1. W₂MoSe₂S₄ [#156]: r²SCAN+rVV10 mean Bader charge (W) 1.30 e, mean Bader charge (Mo) 1.33 e, mean Bader charge (Se) -0.56 e, mean Bader charge (S) -0.70 e
2. ZrNiZn2 [F-43m]: r²SCAN mean Bader charge (Zr) 1.41 e, mean Bader charge (Ni) -0.89 e, mean Bader charge (Zn) -0.26 e
3. SrPd7Sb2P2 [C2/m]: r²SCAN mean Bader charge (Sr) 1.46 e, mean Bader charge (Pd) -0.27 e, mean Bader charge (Sb) 0.46 e, mean Bader charge (P) -0.23 e
4. Rb₂NaZn₂F₇ [#139]: r²SCAN mean Bader charge (Rb) 0.90 e, mean Bader charge (Na) 0.93 e, mean Bader charge (Zn) 1.51 e, mean Bader charge (F) -0.82 e